Computed values

gas-phase dissociative ionization e⁻ + W(CO)5(NMe3) → W(CO)5⁺ + NMe3 + 2 e⁻ by r2SCAN-D4//ωB97X-D3(BJ) (remark: not checked against measurements) → thermochemical threshold energy at 0 K 10.08 eV
reaction Ta(SiH3)F4(g) + e⁻ → TaF4(g) + SiH3⁺(g) + 2e⁻ by CCSD(T)//ωB97X-D3(BJ) (remark: not checked against measurements) → thermochemical threshold energy at 0 K 10.41 eV